Simulation summary

| Crystal | Space group | Case | Functional | Remark | Result |
|---|---|---|---|---|---|
| amorphous form of InGaZnO4 | - | H atom (of a hydroxyl; nearest O at 0.992 and 1.68 Å; its O has Zn at 2.04 Å (which has 4 O), In at 2.10 Å (4 O)) at interstitial H (charge -1; as a hydroxyl; nearest metals Zn at 2.6 Å, Ga at 2.7 Å, In at 2.7 Å, Zn at 2.8 Å and Ga at 2.8 Å) | r2SCAN | such values missed their lab check, which had only other elements; a learned potential made the glass; metals trap two of the electrons, and in HSE06 such forms are almost never as stable as charge +1 | NQCC C_Q for ²H 0.209 MHz; EFG tensor asymmetry 0.06 |
| O out-diffusion at the Rh(111) surface | - | 1.8 O atoms/nm², from its most stable site up to 2.15 Å deep to that on the surface | RPBE + harmonic transition-state theory on rescaled rev-vdW-DF2 geometries and vibrations | - | log10 of the rate coefficient in 1/s at 200 °C 8.6; log10 of the rate coefficient in 1/s at 300 °C 9.4; log10 of the rate coefficient in 1/s at 400 °C 10.0 |
| (101) face of alpha-cristobalite SiO2 carrying 4.9 hydroxyls per square nanometre as single silanols | - | Cl atom (in Cl4H2NSi2; bonded to Si; Cl-Si 2.05 Å) of the adsorbed product of the step O-Si(SiCl3)Cl2* + NH3 → O-Si(SiCl3)Cl(NH2)* + HCl (earlier: Si2Cl6 binds at O-H and loses Cl as HCl; SiCl3 = trichlorosilyl), coverage 0.61 per nm² | HSE06 ΔSCF on r²SCAN+rVV10 geometries | not checked against measurements; the product may have lower forms | Cl 2p3/2 binding energy minus that of Cl bonded to Si in gaseous Si2Cl6 -0.74 eV |
| O loss from IrO2(OH)⁺ to give IrO(OH)⁺ in the gas phase | - | - | ωB97M-V//ωB97X-D3(BJ) | not checked against measurements; the double hybrid and the other functionals disagree | energy of dissociation at 0 K 3.60 eV |
| the gas-phase reaction GeMe3(NMe2) → GeMe2(NMe2) + Me | - | - | a collision-limit estimate on r²SCAN-D4//PBE0-D3(BJ) | not checked against measurements | upper bound on log10(k∞/s⁻¹) at 200 °C -13.6; upper bound on log10(k∞/s⁻¹) at 300 °C -8.0; upper bound on log10(k∞/s⁻¹) at 400 °C -4.1 |
| O at the Rh/TiN coincidence phase boundary with (111) planes facing each other and N-terminated TiN | - | one solute atom per 1.00 nm², matched at 16:13 surface cells, rotated by 13.9°, TiN strained by -0.4% and -0.4% | RPBE | the same calculation in r2SCAN missed its lab check; an idealized interface, with no sites tried inside the TiN | Rice-Wang ΔW_sep per solute, solute retained on the cleaved Rh surface (< 0 embrittling) -1.95 eV |
| surface reaction SiBrCH3_ads → CH3_ads + SiBr_ads on tetragonal MoSi2(112), Si termination | - | - | rev-vdW-DF2 | this method missed its lab check; the surface itself rearranges | forward activation barrier from the adsorbed reactant 1.18 eV |
| diamond cubic Si | Fd-3m | Sn on Si's site next to interstitial H, net spin 1 μB at charge 0 and 0 μB at charge -1 | HSE06 | one charge is never the lowest (negative U) | mass-weighted displacement ΔQ between charge states 0 and -1 1.63 amu^½ Å; ΔR_max between charge states 0 and -1 0.12 Å |
| Mo2N | I4_1/amd | Mn interstitial | r2SCAN | - | Bader charge on Mn -0.20 e; magnetic moment on the Mn atom 0.0 μ_B; relaxation volume 15.0 Å³; minimum Mn-N distance 2.03 Å; minimum Mn-Mo distance 2.13 Å |
| the gas-phase protolysis Al(C2H5)3 + CH3OH → Al(C2H5)2(CH3O) + C2H6 | - | - | ωB97M-V//ωB97X-D3(BJ) | this method missed its lab check on activation energies | enthalpy of activation at 298 K (singlet pathway, from separated reactants) -24.0 kJ mol⁻¹ |
| HfCp2Cl2 adsorbed on Ru(0001), with a quarter layer of O in hcp hollows (2×2) | - | coverage 0.99 per nm², intact | r²SCAN+rVV10 | - | shortest Cl_ads–Ru_surf bond distance 2.48 Å; shortest Hf_ads–O_surf bond distance 2.13 Å; maximum change in Hf–Cl bond length upon adsorption 0.300 Å; maximum change in Hf–C bond length upon adsorption 0.125 Å; largest change in C-C bond length on adsorption -0.018 Å |
| amorphous In-Ga-Zn oxide (In:Ga:Zn = 1:1:2) | - | 12 O atoms (those within 4 Å of the defect) at an O vacancy holding one H (charge +1; as H on metal; the missing O was bonded to 1 In, 1 Ga and 2 Zn; nearest metals Zn at 1.9 Å, Ga at 1.9 Å, In at 2.2 Å, Zn at 2.4 Å and In at 3.4 Å) | r2SCAN | not checked against measurements; a learned potential made the glass; without the cell's charged background, about 0.2 eV higher per unit of positive charge | initial-state contribution to the mean oxygen 1s binding-energy shift from the same atoms in the absence of the defect 0.16 eV |
| CuAl2 | I4/mcm | Ti on Al's site | RPBE | not checked against measurements | formation energy relative to the most stable Ti site in the extreme Cu-rich limit, where a native defect has zero formation energy 0.00 eV; formation energy relative to the most stable Ti site in the extreme Al-rich limit, where a native defect has zero formation energy 0.00 eV; relative formation energy of Ti (most stable site = 0) at chemical potentials midway between the two limits 0.00 eV |
| bare W(110) against amorphous Si3N4 having 4.3 NH2 and 4.3 NH sites per nm² | - | initial uptake of HfCl4 after the inhibitor thiophene (100 Pa; a layer with a one-molecule gap in each cell wherever it stays), precursor at 10 Pa | transition-state theory on optB88-vdW//r²SCAN+rVV10 (no better than guessing on published processes) | r2SCAN+rVV10 missed its lab check on sticking probabilities; first steps on ideal surfaces, not a film's selectivity; one patch of a glass that a learned potential made; the slab has a lower form; this approach missed its lab check on selectivity; uptake on Si3N4 may be too high; uptake on W(110) may be too high | log10 of the uptake selectivity for W(110) over Si3N4 (ratio of rates) at 150 °C 0.0; log10 of the uptake selectivity for W(110) over Si3N4 (ratio of rates) at 250 °C 0.0 |
| initially clean InP(110) with 4.1 adsorbed HBr molecules per nm² | - | 1.47 nm² cell | r²SCAN+rVV10 | from a provisional projection | initial-state average ICOHP of the back bonds to In left unbroken, for surface P that gains 1 added H neighbours -4.80 eV; mean ICOHP of the intact P–In back bonds after modification, for surface P bonded to 1 added H -4.45 eV |
| gaseous PdO | - | name: palladium monoxide | ωB97M-V//ωB97X-D3(BJ) | the singlet is spin-contaminated, so the true gap is probably about twice this | singlet–triplet electronic energy gap (ES − ET) 0.20 eV |